Computed values

At the r²SCAN level, AlSbO4·H2O (space group P-1, No. 2) shows a volume of 10.4 Å³ per atom.
According to r²SCAN, VTiC2 (space group R-3m, No. 166) has a volume of 9.5 Å³ per atom.